Compound & Case & Theory & Remark & Result \\
\hline
substitutional Ga on the As site near the interface of HfO$_{2}$ on GaAs(110) & 3.1 Å into the GaAs from interface 1, the upper (110) face of GaAs against HfO2, at a site bonded to 4 Ga & TASK & one site in one model; the same calculation in HSE06 missed its lab check & Fermi level position above the GaAs VBM where the stable charge state changes between 0 and -2 0.55 eV \\
H-containing As vacancy near the interface of Al$_{2}$O$_{3}$ on an Ga-terminated GaAs(001) surface & 1.7 Å into the GaAs from interface 1, the upper cation-terminated (001) face of GaAs against Al2O3 & TASK & one site in one model; a metastable level in HSE06; includes a wider rearrangement of the stack; its depth differs with its charge; the same calculation in HSE06 missed its lab check & Fermi level position above the GaAs VBM where the stable charge state changes between -1 and -2 0.45 eV \\